With r2SCAN+rVV10, we obtain for NaGa2PaCl8 [P2/m] an E_exf per unit area of 7.0 meV/Å², an E_exf per atom of 43 meV atom⁻¹, an E_exf (unrelaxed layer) of 11.6 meV/Å² and an exfoliation energy from a more stable stacking of 7.9 meV/Å².